Simulation summary

RPBE predicts that Mn on the Ni sublattice at the coincidence-matched interface of Si-terminated NiSi2(111) and Ti-terminated TiN(111) (one solute atom per 0.88 nm², matched at 7:12 surface cells, rotated by 10.9°, TiN strained by -2.8% and -2.8%) (remark: the same calculation in r2SCAN missed its lab check; an idealized interface, with no sites tried inside the TiN; the conductor would break within itself first) has a free-surface minus interface segregation energy per solute atom (Rice-Wang, negative = embrittling), with the solute on the NiSi2 fracture surface of 0.08 eV. LC-ωPBE-D3(BJ)/SMD//B3LYP-D4 with no outer waters and a literature proton hydration energy predicts that the aqueous equilibrium [Co(C2H3O2)(H2O)5]²⁺ ⇌ [Co(C2H3O2)(OH)(H2O)4]⁺ + H⁺ (ligand, in any protonation state: acetate) (remark: the same calculation in ωB97M-V/SMD missed its lab check; the method's mean absolute error on like measurements is 4.1 log units) has a −log₁₀ K_a (T = 25 °C) of -0.4. PBE0-D3(BJ) on r²SCAN+rVV10 geometries gives one triplet O2 molecule in amorphous phase of ZrO2 (remark: not checked against measurements; a learned potential made the glass; the search can miss sites where the gas takes an electron or reacts; in some cells the gas is partly an ion, which semilocal DFT favours, or some of the gas's spin passes to the glass) a median lowest-site insertion energy E_ins (5 cells, free-gas reference, negative = bound) of 1.08 eV. DD-RSH-CAM + a hydrogenic model with r²SCAN's band mass predicts that Zr on Bi's site in rhombohedral Bi2Te3 (R-3m) (remark: spin-orbit coupling matters here, and is left out; less sure for a partly filled d or f shell; this method missed its lab check) has a trap level E_t − E_v (0/+) of 0.70 eV and a trap depth E_c − E_t (0/+) of 0.00 eV. r²SCAN predicts that an O atom (bonded to 1 In, 1 Ga and 1 Zn; 3.44 Å from the defect) at an O vacancy holding one H (charge -1; as H on metal; the missing O was bonded to 3 In; nearest metals In at 1.7 Å, In at 1.8 Å, In at 2.2 Å, Zn at 3.1 Å and In at 3.2 Å) in InGaZnO4 (amorphous) (remark: not checked against measurements; a learned potential made the glass; it may ionize in a larger cell; metals trap two of the electrons, and in HSE06 such forms are almost never as stable as charge +1; without the cell's charged background, about 0.2 eV higher per unit of positive charge; with the core hole its sign may differ) has an initial-state O 1s core-level shift (CLS) from the mean O binding energy in the defect-free film of -0.44 eV and an initial-state chemical shift of the O 1s XPS binding energy from the same atom's defect-free value of 0.04 eV. HSE06 predicts that an As vacancy near the interface of pseudomorphic In0.5Ga0.5As on InP(001) (6.6 Å into the In0.5Ga0.5As from interface 1, at a site bonded to 2 Ga + 2 In) (remark: one site in one model) has a total spin magnetization in charge state -1 of 0.00 Bohr magnetons and a shortest interatomic distance across the vacant site, Ga-In, for charge state q = -1 of 2.83 angstrom. harmonic transition-state theory on optB88-vdW//rev-vdW-DF2 predicts that the reaction NiCp2* → Ni(cyclo[CCHCHCHCH])(Cp)* + H* on Ni/Si-terminated NiSi(010) (axes b < a < c) (remark: the same calculation in rev-vdW-DF2 missed its lab check on barriers; an adsorbate's ring lies on the surface, and has nearly left its metal) has a log10 of the reverse rate constant in s⁻¹ at 300 °C, per site at unit coverages of -7.4. GGA-PBEsol predicts that the band of the antisymmetric N-C stretch of CH3 bonded to N (mixed with the rock of CH3 bonded to N; one mode per cell) at the reacting site after the step SiMe3* → SiMe2* + Me* (earlier: SiMe3(NMe2) dissociates at its bond to NMe2) on clean Ru(0001) (1.0 nm² cell) (remark: such values missed their lab check in r2SCAN+rVV10; the product may have lower forms) has a harm. freq. of 1132 1/cm. LAK on r²SCAN geometries gives an O atom (bonded to 4 In; 3.28 Å from the defect) at interstitial H (charge -1; as H on metal; nearest metals In at 1.7 Å, In at 2.5 Å, In at 3.1 Å, In at 3.3 Å and In at 3.4 Å) in amorphous InZnO_x (In/Zn = 5/1) (remark: such values missed their lab check; a learned potential made the glass; usually not the lowest form at this charge; includes a lasting rearrangement of the glass) an electric quadrupole coupling constant C_Q of the O-17 nucleus of 1.60 MHz. HSE06 predicts that a gallium substitutional on magnesium in Mg3CdTe4 (P-43m) (an ordered alloy) (remark: this method missed its lab check) has a highest stable charge state of 1 e and a lowest stable defect charge state of -1 e. transition-state theory on r²SCAN+rVV10 gives the reaction SiH2Cl2(g) → SiHCl2* + H* (dissociative adsorption) at the two atoms of one dimer (bare Si and bare Si) on unpassivated, adsorbate-free Si(001) surface, 2×1 (2.36 nm² cell) (remark: this method missed its lab check on barriers) a log10 k_ads→TS (k in s⁻¹) at 400 °C of 10.0 and a log10 k_ads→TS (k in s⁻¹) at 600 °C of 10.4. r²SCAN+rVV10 predicts that Sc,V-codoped polar orthorhombic ZrO2 (Pca2₁) with 3.12% Sc and 3.12% V on the cation sites (stress-free, one quasi-random Zr30ScVO64 cell) has a d_polar, anion average, referenced to fluorite sites of 0.264 angstrom. r²SCAN+rVV10 gives the reaction N-H* + Ge(OEt)4 → N-Ge(OEt)3* + EtOH (first ligand exchange) on β-Si3N4(0001) with respective NH2 and NH surface densities of 6.0 and 6.0 nm⁻² (1.50 nm² cell) an E_HOMO (slab, vs. vacuum, before reaction) of -4.24 eV, an energy of the slab's lowest unoccupied state relative to the vacuum level before reaction of -0.54 eV and an outward dipole change Δμ per cell (TS − initial surface) of -0.21 e Å. DD-PBE0 predicts that a substitutional nitrogen impurity (N_O) in amorphous In-Ga-Zn-O of composition In:Ga:Zn = 1:4:1 (at an O site originally bonded to Ga at 1.85 Å, Ga at 1.91 Å, Ga at 2.01 Å, Fermi level at the conduction band minimum, against ½N2 and ½O2) (remark: a learned potential made the glass; not checked against measurements, and a related check on crystals missed; one site in one model; includes a lasting rearrangement of the glass) has a formation energy in charge state -1 of 2.72 eV. rev-vdW-DF2 gives adsorbed CH2 on Al-terminated Al3Ti(110) carrying 12.1 pre-adsorbed C per nm² (1.4 nm² cell) (remark: this method missed its lab check on clean surfaces; the surface itself rearranges; the layer rearranges into a lower form than its reference; an adsorbed state may be short-lived; the search may have missed a lower arrangement of the layer; may include a further rebuilding of the surface) a formation energy w.r.t. CH4(g) + H2(g) of -0.53 eV and an E_ads − E_ads(clean surface), positive if weaker of -1.35 eV. ωB97M-V/C-PCM//B3LYP-D4 gives the aqueous oxidation of the Si-Si bond of SiH(OH)2-SiH3 (a cluster model of silicon) by H2O2 with HCl (3 further explicit waters, etchant at 1 mol/L, its parts already together, multistep oxidation) (remark: this method missed its lab check; the change with temperature is unreliable) a base-10 logarithm of the per-bond Eyring rate in s⁻¹ at 80 °C and a pre-associated etchant concentration of 1 mol L⁻¹ of -1.9.